[DFT-r2SCAN] beta-Ga2O3 [C2/m], selenium incorporated on the oxygen sublattice (Se_O), oxygen site having 4 gallium neighbours, mean distance 2.01 Å, excess of spin-up over spin-down worth 1 μB at charge +5 and 0 μB at charge +4 (remark: it has rearranged away from the named sites; one charge is never the lowest (negative U); an unsure charge correction; one charge would lose its carrier to a band; the host also self-traps holes; such barriers missed their lab check, and real ones can be far lower): classical hole-capture energy barrier from the crossing of the configuration-coordinate curves, initial charge +4 = 0.42 eV
[DD-r²SCAN] HfZrO4 [Pc], oxygen vacancy complexed with scandium incorporated on the hafnium sublattice (V_O–Sc_Hf), O position, neighbour shell 2 Hf + 1 Zr averaging 2.11 Å, spin moment 1 μB at q = +2, 0 μB at q = +1 (remark: the host also self-traps holes; from an extrapolated curve; such barriers missed their lab check, and real ones can be far lower): classical hole-capture energy barrier from the crossing of the configuration-coordinate curves, initial charge +1 = 0.04 eV, Marcus activation energy for hole capture by the defect in charge state +1 = 0.04 eV
[HISS] anatase (TiO2), titanium vacancy (V_Ti), spin-polarized, total moment 2 μB at charge state 0 and 1 μB at charge state -1, not the lowest-energy structure but a metastable one at charge state 0 (remark: one charge is never the lowest (negative U); one vibration describes it poorly; the carrier changes its orbital on the way; such barriers missed their lab check, and real ones can be far lower): height of the crossing point above the initial-state minimum in the configuration coordinate diagram, electron capture at q = 0 = 0.09 eV, activation barrier for capture of an electron at charge 0, Marcus model = 0.08 eV
[HISS] β-SiC, molybdenum incorporated on the silicon sublattice (Mo_Si), total spin moment of 1 μB in the +1 charge state and 2 μB in the 0 charge state (remark: such barriers missed their lab check, and real ones can be far lower): height of the crossing point above the initial-state minimum in the configuration coordinate diagram, electron capture at q = +1 = 0.72 eV, activation barrier for capture of an electron at charge +1, Marcus model = 0.68 eV, Marcus activation energy for hole capture by the defect in charge state 0 = 0.72 eV